{"formula": "CF3COOH adsorbed on α-cristobalite SiO2(101) with 2.4 OSiMe3 and 2.4 OH per nm²", "case": "coverage 0.61 per nm², intact", "xc": "r²SCAN+rVV10", "remark": "distant slab atoms move, so it may depend on the cell's size; one of several forms of this termination; at best metastable, as a reacted form is lower in r2SCAN+rVV10", "q_ads (Bader, net) [e]": -0.05, "vacuum energy level shift on adsorption [eV]": 0.21}